formula, space group, method, E_f [eV atom⁻¹]
Cs7Au5O2, Immm, r2SCAN, -0.70
Na2Pa2USe6, C2/m, r2SCAN+rVV10, -1.53
M-SbOF, -, r2SCAN+rVV10, -1.95
BaAg2BiS4, I-42m, r2SCAN+rVV10, -0.76
CaCuPu2O8, Cmmm, r2SCAN, -2.43
C7H9NO3, P21/c, r2SCAN+rVV10, -0.43
SrCu9Ga4, I4/mcm, r2SCAN, -0.21
Ni6Sb, R-3m, r2SCAN, 0.04